Computed values

1. Cu4Mg4AsP3 (P-43m): PBEsol m$_{e}$* 0.07 mₑ